Computed values

PBEsol predicts that InGaP2 [R3m] (R3m order with 12% unlike pairs) has an energy relative to the R3m ordering with 25% unlike pairs of -0.435 meV atom⁻¹. r²SCAN gives TiSiC2 [#160] (R3m order with 38% unlike pairs) an energy relative to the R3m ordering with 25% unlike pairs of 22.34 meV atom⁻¹. OFR2 predicts that Mg2Hg2ZnTe5 [R3m] (R3m order with 12% unlike pairs) (remark: doubtful: it includes the strain energy of another functional's geometry) has an energy relative to the R3m ordering with 25% unlike pairs of 0.812 meV atom⁻¹.